First-principles data

Within PBEsol + transition-state theory with r2SCAN vibrations, an Al vacancy defect (Vac_Al) in Al₈Mo₃ (C2/m, monoclinic) (lattice parameter β = 101 deg) (remark: the same calculation in r2SCAN missed its lab check on diffusion in compounds; the path runs obliquely to this direction) is found to have a lg D of the migrating defect in the [001] direction (c axis), D in cm² s⁻¹, 300 °C of -11.9. the Rh adatom on MnP-structured RhSi(001) with Si termination (lowest-energy termination, no surface reconstruction) was studied in r2SCAN + transition-state theory with r2SCAN vibrations (remark: this method missed its lab check on pure metals' adatoms; its lowest form is Si vacancy plus Si adatom plus Rh adatom; may depend on the cell's size; may not be converged with the cell's size; this ideal face wouldn't be stable in equilibrium), where its log10[Dd (cm²/s)] along [010] at T = 300 °C equals -8.7, its log10 of the surface mass-transport diffusivity δD (cm³/s) at 100 °C along [010], stoichiometric crystal equals -24.1, its log10 of the surface mass-transport diffusivity δD (cm³/s) at 300 °C along [010], stoichiometric crystal equals -19.8 and its log10 of the surface mass-transport diffusivity δD (cm³/s) at 400 °C along [010], stoichiometric crystal equals -18.7. Within PBEsol + transition-state theory with r2SCAN vibrations, the Ta adatom on Al/Ta-terminated D022 Al3Ta(112) (ideal cut) (remark: the same calculation in r2SCAN missed its lab check on pure metals' adatoms; its lowest form is Ta on Al's site plus Al adatom; a lower path may exist) is found to have a log10[Dd (cm²/s)] across [11-1] at T = 300 °C of -21.9, a log10 of the surface mass-transport diffusivity δD (cm³/s) at 100 °C across [11-1], stoichiometric crystal of -61.6, a log10 of the surface mass-transport diffusivity δD (cm³/s) at 300 °C across [11-1], stoichiometric crystal of -43.5 and a log10 of the surface mass-transport diffusivity δD (cm³/s) at 400 °C across [11-1], stoichiometric crystal of -38.5. Within RPBE + transition-state theory with r2SCAN vibrations, substitutional Al on the Pt sublattice paired with a single Pt vacancy in PtAl (P2₁3, cubic) (remark: the same calculation in r2SCAN missed its lab check on diffusion in compounds) is found to have a log₁₀ of the defect's own diffusivity (cm²/s, not multiplied by defect concentration) at 300 °C of -21.2. Within r2SCAN + transition-state theory with r2SCAN vibrations, the Ni adatom on MnP-structured NiSi(011) with Si termination (lowest-energy termination, no surface reconstruction) (remark: this method missed its lab check on pure metals' adatoms; uses lower magnetic states in which it wasn't relaxed) is found to have a log10[Dd (cm²/s)] along [100] at T = 300 °C of -10.0, a log10 of the surface mass-transport diffusivity δD (cm³/s) at 100 °C along [100], stoichiometric crystal of -38.0, a log10 of the surface mass-transport diffusivity δD (cm³/s) at 300 °C along [100], stoichiometric crystal of -28.1 and a log10 of the surface mass-transport diffusivity δD (cm³/s) at 400 °C along [100], stoichiometric crystal of -25.3. Within PBEsol + transition-state theory with r2SCAN vibrations, the Al self-interstitial (Alᵢ) in scandium trialuminide (Al₃Sc) (Pm-3m, cubic) (remark: the same calculation in r2SCAN missed its lab check on diffusion in compounds; the barrier is too low for transition-state theory; no saddle was resolved above the path's highest minimum; the saddle point is unconfirmed) is found to have a log₁₀ of the defect's own diffusivity (cm²/s, not multiplied by defect concentration) at 300 °C of -4.2. Within PBEsol + transition-state theory with r2SCAN vibrations, a Pd vacancy defect (Vac_Pd) in PdAl (P2₁3, cubic) (remark: the same calculation in r2SCAN missed its lab check on diffusion in compounds) is found to have a log₁₀ of the defect's own diffusivity (cm²/s, not multiplied by defect concentration) at 300 °C of -18.8. Substitutional Pd on the Si sublattice paired with a single Si vacancy in palladium monosilicide (PdSi) (Pnma, orthorhombic) was studied in r2SCAN + transition-state theory with r2SCAN vibrations (remark: this method missed its lab check on diffusion in compounds; a lower path may exist), where its lg D of the migrating defect in the [001] direction (c axis), D in cm² s⁻¹, 300 °C equals -11.2. Within RPBE + transition-state theory with r2SCAN vibrations, interstitial Cu in Cu2Al3 (P-3m1) (remark: the same calculation in r2SCAN missed its lab check on diffusion in compounds) is found to have a log10 of the basal-plane defect diffusion coefficient in cm²/s at 300 °C of -9.8. Within PBEsol + transition-state theory with r2SCAN vibrations, substitutional Al on the Cu sublattice paired with a single Cu vacancy in CuAl (C2/m, monoclinic) (lattice parameter β = 125 deg) (remark: the same calculation in r2SCAN missed its lab check on diffusion in compounds; a lower path may exist) is found to have a base-10 logarithm of the b-axis defect diffusivity in cm²/s at 300 °C of -14.3. Within PBEsol + transition-state theory with r2SCAN vibrations, a Si vacancy defect (Vac_Si) in zirconium monosilicide (ZrSi) (Cmcm, orthorhombic) (remark: the same calculation in r2SCAN missed its lab check on diffusion in compounds; a lower path may exist) is found to have a base-10 logarithm of the b-axis defect diffusivity in cm²/s at 300 °C of -44.5. Within r2SCAN + transition-state theory with r2SCAN vibrations, Ca on Si's site paired with one Si vacancy in CaSi (Cmcm) (remark: this method missed its lab check on diffusion in compounds; a lower path may exist; uses lower magnetic states in which it wasn't relaxed) is found to have a base-10 logarithm of the b-axis defect diffusivity in cm²/s at 300 °C of -24.9.